Calculated properties

| crystal | space group | functional | E_f [eV per atom] |
|---|---|---|---|
| CuCoAuSe₃ | Pca2₁ | r²SCAN+rVV10 | -0.2 |
| Pt₂GaSe₅F | P-1 | r²SCAN+rVV10 | -0.8 |